{"compound": "InGaSb2", "space_group": "#1", "system": "neutral antimony vacancy defect (next to 2 Ga and 2 In), 36-atom cell, from the pure elements", "method": "r²SCAN+rVV10", "remark": "doubtful: it includes the strain energy of another functional's geometry", "defect formation enthalpy ΔH_f [eV]": 2.75}
{"compound": "fully lithiated graphite (LiC6)", "method": "MS2", "density of states within about 0.2 eV of the Fermi energy [states/eV per atom]": 0.151}